Simulation summary

## 3C-SiC (F-43m) containing 3.0×10²¹ cm⁻³ of substitutional As_Si (6.25% of the Si sublattice), periodic neutral impurities, r2SCAN lattice of the undoped host, spin-orbit coupling neglected
HSE06 on r²SCAN geometries results
remark: not checked against measurements
Fermi level above the conduction band edge: 0.981 eV

## indium gallium oxide (amorphous, 3 In per 1 Ga), O atom (bonded to 2 In and 1 Ga; 2.91 Å from the defect) at an O vacancy holding two H (charge 0; as two H on metals; the missing O was bonded to 1 In and 2 Ga; nearest metals Ga at 1.9 Å, Ga at 2.0 Å, In at 2.3 Å, In at 3.2 Å and Ga at 3.2 Å)
LAK on r²SCAN geometries results
remark: such values missed their lab check; a learned potential made the glass
quadrupole coupling C_Q of ¹⁷O: 4.37 MHz

## gaseous InI, name: indium monoiodide
ωB97M-V//ωB97X-D3(BJ) results
I 5p share of the orbital emptied by vertical ionization: 53 %
In 5s share of the orbital emptied by vertical ionization: 30 %
In 5p share of the orbital emptied by vertical ionization: 14 %
root-mean-square radius of the orbital emptied by vertical ionization: 2.3 Å

## a-Al$_2$O$_3$ (7.2 OH/nm²), reaction OH* + PhCOOH → C7H5O2* + H2O (PhCOOH = benzoic acid), in-plane cell area 1.11 nm², pressure of the gas 10 Pa
transition-state theory on ωB97M-V//r²SCAN+rVV10 results
remark: r2SCAN+rVV10 missed its lab check on sticking probabilities; a lower path may exist; an unconfirmed saddle; one patch of a glass that a learned potential made; the slab has a lower form; with estimated vibrations
log10 of the reverse rate constant in s⁻¹ (250 °C): 12.0
log10 of the reaction probability per collision (250 °C): 0.0

## amorphous In-Ga-Zn oxide (In:Ga:Zn = 1:1:2), O atom (of a hydroxyl; neighbours Ga at 1.89 Å (which has 4 O), Zn at 2.16 Å (3 O), In at 2.50 Å (6 O); H at 0.966 Å; 0.97 Å from the defect) at interstitial H (charge -1; as a hydroxyl; nearest metals Ga at 2.5 Å, Zn at 2.8 Å, In at 2.9 Å, Ga at 3.0 Å and Zn at 3.3 Å)
LAK on r²SCAN geometries results
remark: such values missed their lab check; a learned potential made the glass; metals trap two of the electrons, and in HSE06 such forms are almost never as stable as charge +1; includes a lasting rearrangement of the glass
quadrupole coupling C_Q of ¹⁷O: -6.87 MHz
field-gradient asymmetry η: 0.74

## nitrogen incorporated in place of oxygen in an amorphous oxide of In, Ga and Zn in the atomic ratio 1:3:2, O site, defect-free cell: d(O–Ga) = 1.79 Å, d(O–Zn) = 1.94, 2.10 Å, d(O–In) = 2.41 Å
HSE06 (relaxed in HSE06) results
remark: a learned potential made the glass; not checked against measurements, and a related check on crystals missed; one site in one model; includes a lasting rearrangement of the glass
transition level below conduction band (+1/0): 0.84 eV
transition level above valence band (+1/-1): 1.91 eV
transition level above valence band (+1/0): 2.01 eV

## clean W(110), tetrakis(ethylmethylamido)hafnium adsorbed, 1.13 nm² of surface per supercell
optB88-vdW//r²SCAN+rVV10 results
remark: not checked against measurements; crowded by its periodic images
molecular adsorption energy (negative if bound): -3.20 eV

## aqueous equilibrium C6H21N4³⁺ ⇌ C6H20N4²⁺ + H⁺, ligand, in any protonation state: triethylenetetramine
LC-ωPBE-D3(BJ)/SMD//B3LYP-D4 with no outer waters and a literature proton hydration energy results
remark: the same calculation in ωB97M-V/SMD missed its lab check; the method's mean absolute error on like measurements is 3.8 log units
pKa at 25 °C: 6.2

## Mo native oxide, modeled as a-MoO$_3$ with 4.1 OH/nm², reaction Hf(OiPr)4 → Hf(OiPr)3* + OiPr* (Hf(OiPr)4 = tetraisopropoxohafnium), 1.46 nm² of surface per supercell
rev-vdW-DF2//r²SCAN+rVV10 results
remark: r2SCAN+rVV10 missed its lab check on barriers; from a constrained structure, not a true saddle; one patch of a glass that a learned potential made
transition-state energy (relative to the separated reactants): -1.39 eV

## diamond-cubic Ge (space group Fd-3m), vacancy of Ge, net spin 1 μB at charge -3 and 0 μB at charge -4
HISS results
mass-weighted displacement ΔQ between the charge states (-3/-4): 2.56 amu^½ Å
largest displacement of an atom between the charge states (-3/-4): 0.12 Å

## first transition state in the aqueous cleavage of the Si-N bond of Si(OH)2-NH in the ring Si(OH)2NH(SiH2NH) (a cluster model of silicon nitride) by OH⁻, 3 further explicit waters, etchant at 1 mol/L, associative path; at this point: Si-O forms
ωB97M-V/SMD//B3LYP-D4 results
Si-N Wiberg bond order (bond to the leaving group): 0.71
intrinsic atomic orbital charge on the central Si: 1.80 e
intrinsic atomic orbital charge on the leaving N: -1.19 e
Si-O Wiberg bond order (forming bond): 0.15

## alpha-quartz silicon(IV) oxide, Ge$_{Si}$–F$_{i}$ pair, charge -1, atom: O with 1 Si at 1.62 Å and 1 Ge at 1.79 Å, 1.8 Å from the defect
r2SCAN results
Bader charge of O (ground state): -1.46 e
change in the Bader charge of O (from the perfect crystal): 0.17 e